formula, system, method, remark, result
clean (110) surface of tungsten, "reaction MoOCl4 → MoOCl3* + Cl* at a full inhibitor layer of aniline (bound by aniline → C6H6N* + ½ H2; 2.0 per nm²), 10 Pa gas pressure, 1.48 nm² cell", transition-state theory on r2SCAN+rVV10, not checked against measurements; with estimated vibrations, "Arrhenius activation energy of the reaction from the adsorbed state (400 °C) 0.56 eV; log10 of the prefactor of the reaction from the adsorbed state in s⁻¹ (400 °C) 13.2; log10 of the rate constant of the reaction from the adsorbed state in s⁻¹ (400 °C) 9.0; log10 of the reverse rate constant in s⁻¹ (400 °C) 10.6; log10 of the forward rate per site in s⁻¹, ignoring the reverse reaction (400 °C) 4.1"
a-Ta2O5 with a surface OH coverage of 4.7 per nm², "reaction O-H* + MoCl5 → O-MoCl4* + HCl at a full inhibitor layer of bis(dimethylamino)dimethylsilane (bound by SiMe2(NMe2)2 + H* → SiC4H12N* + C2H7N; 3.1 per nm²), less one molecule per cell,, 10 Pa gas pressure, 1.27 nm² cell", transition-state theory on optB88-vdW//r2SCAN+rVV10, "not checked against measurements; an unconfirmed saddle; one patch of a glass that a learned potential made; other bonds change too; the adsorbed precursor is ionized, so this holds only at about one per cell; the slab has a lower form; with estimated vibrations", Arrhenius activation energy of the reaction from the adsorbed state (400 °C) 0.19 eV; log10 of the rate constant of the reaction from the adsorbed state in s⁻¹ (400 °C) 10.0
amorphous HfO2 with 6.7 OH per nm², "reaction O-H* + HfCl4 → O-HfCl3* + HCl at a full inhibitor layer of (dimethylamino)trimethylsilane (bound by SiMe3(NMe2) + H* → SiC3H9* + C2H7N; 2.5 per nm²), 1.19 nm² cell, gas at 10 Pa", transition-state theory on r2SCAN+rVV10, not checked against measurements; one patch of a glass that a learned potential made; with estimated vibrations, Arrhenius activation energy of the reaction from the adsorbed state (250 °C) 0.97 eV; log10 of the prefactor of the reaction from the adsorbed state in s⁻¹ (250 °C) 13.1; log10 of the rate constant of the reaction from the adsorbed state in s⁻¹ (250 °C) 3.7; log10 of the reverse rate constant in s⁻¹ (250 °C) 8.4; log10 of the reaction probability per collision (250 °C) -3.0
"amorphous Si3N4 film surface with NH2 and NH site densities of 4.3 and 4.3 nm⁻², respectively", "reaction Mo(C6H6)2 → Mo(C6H6)* + C6H6 at a full inhibitor layer of acetic acid (bound by AcOH + NH2* → C2H3O2* + NH3; 4.3 per nm²), 10 Pa gas pressure, 1.16 nm² cell", transition-state theory on r2SCAN+rVV10, "not checked against measurements; from a constrained structure, not a true saddle; its edge-sharing tetrahedra may be unusually reactive; one patch of a glass that a learned potential made; the slab has a lower form; the true top may be higher; with estimated vibrations", Arrhenius activation energy of the reaction from the adsorbed state (250 °C) 1.20 eV; log10 of the prefactor of the reaction from the adsorbed state in s⁻¹ (250 °C) 12.2; log10 of the rate constant of the reaction from the adsorbed state in s⁻¹ (250 °C) 0.6
a-TiO2 with a surface OH coverage of 4.1 per nm², "reaction O-H* + MoCp2H2 → O-MoH(C5H5)2* + H2 (MoCp2H2 = bis(cyclopentadienyl)dihydridomolybdenum), 10 Pa gas pressure, 1.46 nm² cell", transition-state theory on optB88-vdW//r2SCAN+rVV10, r2SCAN+rVV10 missed its lab check on sticking probabilities; one patch of a glass that a learned potential made, Arrhenius activation energy of the reaction from the adsorbed state (250 °C) 1.21 eV; log10 of the rate constant of the reaction from the adsorbed state in s⁻¹ (250 °C) 2.1; log10 of the reverse rate constant in s⁻¹ (250 °C) 5.8; log10 of the reaction probability per collision (250 °C) -1.8
a-Al2O3 with a surface OH coverage of 7.2 per nm², "reaction [C4H11O3Si]* + Mo(CO)6 → [C4H11O3Si]Mo(CO)5* + CO at a full inhibitor layer of butyltrihydroxysilane (bound by Si(nBu)(OH)3 + OH* → SiC4H11O3* + H2O; 3.6 per nm²), less one molecule per cell,, 10 Pa gas pressure, 1.11 nm² cell", transition-state theory on HSE06-D3(BJ)//r2SCAN+rVV10, not checked against measurements; one patch of a glass that a learned potential made; the reference layer relaxed to a lower form; the slab has a lower form; with estimated vibrations, Arrhenius activation energy of the reaction from the adsorbed state (250 °C) 1.39 eV; log10 of the rate constant of the reaction from the adsorbed state in s⁻¹ (250 °C) -0.8; log10 of the reverse rate constant in s⁻¹ (250 °C) 7.4; log10 of the reaction probability per collision (250 °C) -10.8
methylated amorphous SiO2 with 2.8 × 10¹⁴ Si-CH3/cm² and 1.4 × 10¹⁴ OH/cm² (SiOCH model), "reaction O-H* + Si(nPr)Cl3 → O-Si(nPr)Cl2* + HCl (Si(nPr)Cl3 = trichloro(propyl)silane), 10 Pa gas pressure, 1.45 nm² cell", transition-state theory on HSE06-D3(BJ)//r2SCAN+rVV10, r2SCAN+rVV10 missed its lab check on sticking probabilities; one patch of a glass that a learned potential made; the slab may have a lower form, Arrhenius activation energy of the reaction from the adsorbed state (250 °C) 1.13 eV; log10 of the rate constant of the reaction from the adsorbed state in s⁻¹ (250 °C) 0.2; log10 of the reverse rate constant in s⁻¹ (250 °C) -2.2; log10 of the reaction probability per collision (250 °C) -10.5
clean (100) surface of copper, "reaction HfCl4 → HfCl3* + Cl*, 10 Pa gas pressure, 1.01 nm² cell", transition-state theory on optB88-vdW//r2SCAN+rVV10, r2SCAN+rVV10 missed its lab check on sticking probabilities, "Arrhenius activation energy of the reaction from the adsorbed state (250 °C) 0.31 eV; log10 of the rate constant of the reaction from the adsorbed state in s⁻¹ (250 °C) 10.5; log10 of the reverse rate constant in s⁻¹ (250 °C) 11.4; log10 of the forward rate per site in s⁻¹, ignoring the reverse reaction (250 °C) 4.1"